First-principles data

bixbyite In2O3 [Ia-3], vacancy of In next to a vacancy of O, charge 0, spin 1/2, on the In site with 6 O at a mean 2.19 Å, about C1 symmetry | DD-PBE0 on HSE06 geometries (remark: this charge is never the stable one) | net spin magnetization summed over all In sites -0.02 electrons | net spin magnetization summed over all O sites 1.02 electrons